{"formula": "trigonal SnGe13Si2", "sg": "P3m1", "xc": "PET-OMAD-S (machine-learned potential)", "energy of formation [eV per atom]": 0.03}
{"formula": "monoclinic C4H4N8O2", "sg": "P21/c", "case": "ε_[001] = +1.2%, uniaxial", "xc": "rVV10", "hole mass (harmonic mean over directions) [m_e]": 3.144}
{"formula": "orthorhombic PdCu4", "sg": "Immm", "xc": "PET-OMAD-S (machine-learned potential)", "bulk modulus [GPa]": 161}
{"formula": "orthorhombic Zr3AlN", "sg": "Cmcm", "case": "(010)-plane biaxial strain: +1.6%, cell clamped out of plane", "xc": "HSEsol", "density of states within about 0.2 eV of the Fermi level [states/eV per atom]": 0.400}